First-principles data

| Compound | Space group | Case | Functional | Substitutional energy [eV] |
|---|---|---|---|---|
| Al4Pt2TiW | No. 25 | In_Al (site 2 of 4), sublattice concentration 1/16 | HSE06 | 1.42 |